Calculated properties

Compound, Case, Method, ¹⁷O quadrupolar coupling constant CQ [MHz], ∫(ρ↑ − ρ↓) dV over the atom's Voronoi cell [electrons]
m-HfO2, "F_O-Y_Hf pair, charge +1, spin 1/2, on the O site with 3 Hf at a mean 2.08 Å, about C1 symmetry, nucleus: O with 2 Hf at 2.13 to 2.15 Å and 1 Y at 2.40 Å, with the most spin", r²SCAN on HSE06 geometries, -10.8, 0.616